{"formula": "gas-phase bond fission of Hf(CF₃)Cl₃ yielding Hf(CF₃)Cl₂ + Cl", "xc": "PBE0-D3(BJ)//ωB97X-D3(BJ)", "remark": "not checked against measurements", "BDE at 0 K [eV]": 5.36}
{"formula": "In-Ga-Zn oxide (amorphous, 10:1:1 metal atomic ratio)", "case": "O atom (bonded to 3 In and 1 Zn; 3.58 Å from the defect) at an O vacancy holding one H (charge -1; as H on metal; the missing O was bonded to 2 In and 1 Ga; nearest metals Ga at 2.0 Å, In at 2.7 Å, In at 3.0 Å, In at 3.1 Å and In at 3.4 Å)", "xc": "HSE06 on r2SCAN geometries", "remark": "such values missed their lab check; a learned potential made the glass; it may ionize in a larger cell; metals trap two of the electrons, and in HSE06 such forms are almost never as stable as charge +1; includes a lasting rearrangement of the glass", "NQCC C_Q for ¹⁷O [MHz]": 3.69}
{"formula": "the gas-phase dissociative electron attachment e⁻ + RuH2Cl → RuHCl + H⁻", "xc": "r2SCAN-D4//ωB97X-D3(BJ)", "remark": "not checked against measurements; a species has a lower, rearranged form; a ground state's spin is unsure", "thermodynamic threshold energy at 0 K [eV]": 1.90}
{"formula": "carbon (C)", "sg": "Fd3̄m, no. 227", "case": "periodically ordered alloy containing 1 Ga_C per 16 C lattice sites, neutral C₁₅Ga supercell, space group F4̄3m, (111)[112̄] shear, all other stress components relaxed", "xc": "DFT (r2SCAN)", "true shear stress τ at γ = 1.4% [GPa]": 3.65, "true shear stress τ at γ = 3.5% [GPa]": 9.46, "true shear stress τ at γ = 7% [GPa]": 19.6, "true shear stress τ at γ = 10.5% [GPa]": 29.3, "true shear stress τ at γ = 14% [GPa]": 38.3, "true shear stress τ at γ = 17.5% [GPa]": 46.0}
{"formula": "aqueous cleavage of the Si-O bond of SiF2-O in the ring SiF2O(SiH2O)3 (a cluster model of SiO2) by HF with H3O⁺", "case": "3 additional explicit water molecules, 1 M preassociated etchant, associative pathway", "xc": "B3LYP-D4/C-PCM", "remark": "this method missed its lab check", "free energy difference at 25 °C between the two points that fix the ωB97M-V barrier (upper minus lower) [kJ mol⁻¹]": 58.0}
{"formula": "MoCl3 adsorbed on Mo/Si-terminated tetragonal MoSi2(110)", "xc": "RPBE//rev-vdW-DF2", "remark": "the same calculation in rev-vdW-DF2 missed its lab check", "surface binding energy of the adsorbate, Eb (negative if bound) [eV]": -3.10, "formation energy, ΔE_form, using solid Mo, HCl gas and H₂ gas as references [eV]": -2.52}
{"formula": "one Ta atom on a substrate-free 1T-HfSe₂ single layer with an isolated Se vacancy in the upper atomic plane of Se", "xc": "r2SCAN+rVV10", "remark": "this method missed its lab check", "binding strength at the deepest site, measured from the isolated atom (positive if bound) [eV]": 5.49, "energy of the Ta atom at its global minimum site, bulk Ta as reference [eV]": 2.82, "ΔE at the most stable site, relative to an adatom on the defect-free sheet [eV]": -0.69}
{"formula": "amorphous SiO2", "case": "reaction Si-O + HCl → Si-Cl + H-O of one molecule with one Si-O bond, lowest found in a search over such bonds", "xc": "r2SCAN+rVV10", "remark": "this method missed its lab check on reaction energies; a learned potential made the glass", "net reaction energy E_rxn (reference: molecule in vacuum and empty glass matrix, negative values favorable) [eV]": -0.41}
{"formula": "silicon dangling bond back-bonded to one oxygen and two germanium atoms near the interface of HfO₂/SiO₂ on Si₀.₇₅Ge₀.₂₅(001) biaxially strained to match silicon", "case": "0.4 Å into the Si0.75Ge0.25 from interface 4, the lower (001) face of Si0.75Ge0.25 against SiO2, total charge 0, reaction: Si-F + H2O → Si-OH + HF", "xc": "DFT (r2SCAN)", "remark": "one path at one site in one model; not checked against measurements", "initial-state energy relative to the isolated neutral passivated site and gas-phase H₂O [eV]": -1.51, "ΔETS relative to a lone neutral passivated DB and H₂O gas [eV]": 0.99, "ΔE of the final state (reference: passivated site alone at q = 0 and free H₂O) [eV]": 0.58}
{"formula": "the aqueous conversion of [Co(C2O4)(H2O)4]⁺ (octahedral, singlet, ligand bound by 2 carboxyl O) to [Co(C2HO4)(OH)(H2O)3]⁺ (octahedral, quintet, ligand bound by 2 carboxyl O, protonated at carboxyl O)", "case": "balanced by liquid water; ligand, in any protonation state: oxalate", "xc": "PBE0-D3(BJ)/SMD//B3LYP-D4 with no outer waters", "remark": "not checked against measurements", "ΔG⦵ at 25 °C [kJ mol⁻¹]": 15.6}
{"formula": "hafnium nitride (HfN)", "sg": "Fm3̄m, no. 225", "case": "manganese dopant on a hafnium site", "xc": "optB86b-vdW on r2SCAN geometries", "remark": "not checked against measurements", "E_sol(Mn), μ_Mn = E_bulk(Mn), μ_Hf = E_bulk(Hf) [eV]": 2.85}
{"formula": "wurtzite GaN with As on 2.08% of the anion sites", "case": "stress-free, Ga48N47As cell, single domain", "xc": "DFT (r2SCAN)", "remark": "the same calculation in r2SCAN+rVV10 missed its lab check", "piezoelectric tensor component d33 [pm/V]": 2.4, "piezoelectric tensor component d31 [pm/V]": -1.2, "piezoelectric tensor component d15 [pm/V]": -2.8, "d33,f piezo coefficient of a clamped thin film (c-axis direction) [pm/V]": 1.77}